With r2SCAN, we obtain for CaGe4O9 (C2) (+1% biaxial strain in the (010) plane) an a-axis lattice constant of 7.290 angstrom, a unit cell dimension b of 11.02 angstrom, a cell length c of 4.774 angstrom, a mass density of 4.578 g cm⁻³, a ⟨dNN⟩ of 1.811 angstrom and a smallest first-neighbour distance of oxygen of 1.749 angstrom. Measurements on unstrained CaGe4O9 (hexagonal) find a density of 4.61 g/cm³.
Calculations on Co9Cu5 (Amm2) (+2.4% biaxial strain in the (001) plane) with PBEsol yield an a-axis lattice constant of 4.114 angstrom, a unit cell dimension b of 17.61 angstrom, a cell length c of 4.249 angstrom, a mass density of 9.148 g cm⁻³, a ⟨dNN⟩ of 2.448 angstrom and a smallest first-neighbour distance of copper of 2.449 angstrom.
Calculations on Hf2ScN (R3m) with vdW-DF2 yield an E_f of -0.81 eV atom⁻¹.
Calculations on CsCaBiBr6 (P-31m) with TASK yield a calculated band gap Eg of 1.79 eV.
With rVV10, we obtain for ordered SrCd0.5Zn0.5OS (P3m1) a hole eff. mass (directional harmonic avg.) of 0.562 mₑ, a G_VRH of 27.59 GPa, a Young's modulus (Voigt–Reuss–Hill average) of 72.35 GPa, an elastic stiffness constant C11 of 105.3 GPa and an elastic stiffness constant C12 of 48.94 GPa.
Calculations on Cu5Hg2Al (I4/mmm) with vdW-DF2 (remark: doubtful: it relaxed to a cell whose proportions differ from the given one's by over 8%) yield a near-Fermi-level density of states (DOS, window half-width ≈ 0.2 eV) of 0.265 states/eV per atom.
Calculations on Mo2RhCo (P4/mmm) with r2SCAN yield a Debye temperature from elastic constants of 498.7 K.
Calculations on Au2In2Bi (P3m1) (on the lattice of Au2In2Sb) with r2SCAN yield a ⟨dNN⟩ of 2.822 angstrom and an average Bi-site bond length (6 nearest neighbors) of 3.026 angstrom.